Computed values

## Pd5Al2 (Ibam)
r2SCAN meta-GGA results
permittivity at 633 nm (ε1): -4.6
permittivity at 633 nm (ε2): 16

## YInSe3 (P3m1, trigonal)
r2SCAN+rVV10 results
formation energy: -1.40 eV/atom

## K3PmTb2Se6 (C2/m, monoclinic)
HSE06 hybrid DFT results
remark: 4f levels left out
calculated band gap: 2.67 eV

## La2SnTe4 (C2/m, monoclinic)
r2SCAN+rVV10 results
nearest neighbours (Sn–Te): 3.15 Å
nearest neighbours (La–Te): 3.16 Å

## Rh2P (dirhodium phosphide) (Fm-3m, cubic)
r2SCAN meta-GGA results
unscreened plasma energy of free electrons: 6.85 eV
lowest plasmon: 22.04 eV
sunlight absorbed by an opaque piece: 40 %
daylight through a 10 nm film: 28 %
mean interband ε2 from 800 to 2500 nm: 13

## K2PbZn2S4 (C2/m)
r2SCAN+rVV10 results
field gradient Vzz (K): -0.34 ×10²¹ V/m²
field gradient's asymmetry (K): 0.22
quadrupole coupling size (K): 0.490 MHz
highest NQR line (K): 0.247 MHz
field gradient Vzz (Pb): 30.6 ×10²¹ V/m²
field gradient's asymmetry (Pb): 0.05

## Ag3AuZn4 (I4/mmm)
r2SCAN meta-GGA results
permittivity at 633 nm (ε1): -13
permittivity at 633 nm (ε2): 8.9

## La2RuZnC (P4/mmm, tetragonal)
r2SCAN meta-GGA results
mean Bader basin volume (La): 23.1 Å³
mean Bader basin volume (Ru): 25.0 Å³
mean Bader basin volume (Zn): 27.2 Å³
mean Bader basin volume (C): 12.6 Å³

## C24H23BrO3 (P1, triclinic)
r2SCAN+rVV10 results
mean Bader basin volume (C): 9.8 Å³
mean Bader basin volume (H): 6.7 Å³
mean Bader basin volume (O): 15.0 Å³
mean Bader basin volume (Br): 38.1 Å³

## La3Al2MoO9 (P-3m1, trigonal)
r2SCAN+U shifted to the HSE06 gap results
refractive index at long wavelengths: 2.25
electronic permittivity: 5.05
refractive index at 589 nm: 2.39
birefringence at long wavelengths: 0.005
birefringence at 589 nm: 0.005
onset of direct absorption at 1 per μm: 2.35 eV

## AlGeI (Cmcm, orthorhombic)
r2SCAN+rVV10 results
electron mass (along a): 0.12 m_e
electron mass (along c): 1.1 m_e
electron mass (along b): 4.7 m_e

## HfVAt6 (P-31m, trigonal)
HSE06 hybrid DFT results
calculated least direct gap: 2.33 eV
calculated band gap with spin-orbit coupling: 1.71 eV